According to MACE-MPA-0 (machine-learned potential), ZrSnS4 in Imma (remark: without LO-TO splitting) has a highest phonon wavenumber at q = 0 (without LO–TO splitting) of 314 cm-1.
At the TPSSh level, Cs2K2ZnBi2 in R-3m, no. 166 shows a volume per atom of 50.3 Å^3/atom.
According to r2SCAN, Sr2Ga6Al7Si in Immm (close pair) has a minimum Si–Si separation of 2.497 angstrom.
At the MACE-MPA-0 (machine-learned potential) level, the point defect Hf_{Ga}^0 in Hf4GaSnN2 in P-6m2, no. 187 (32-atom simulation cell, with respect to the elemental phases) shows a ΔEf of 1.24 eV.
According to r2SCAN, the InGaAlP3(110) surface in Cmc2_1, no. 36 (d_slab = 11.6 Å) has an ionization energy of 5.64 eV.
At the PET-MAD-S 1.6 (machine-learned potential) level, the SrScCuSSe2(110) surface in Cmcm, no. 63 (d_slab = 11.2 Å) shows a surface energy per unit area of 0.69 J m⁻².
At the HSE06 level, the Ag3AsSe4(100) surface in Pmn2_1, no. 31 (d_slab = 15.9 Å) shows an ionization energy of 5.41 eV.
At the LDA level, the (100) surface of CoPd5 in Cmmm (7.6 Å film) shows a magnetic moment of 0.62 Bohr magnetons per atom.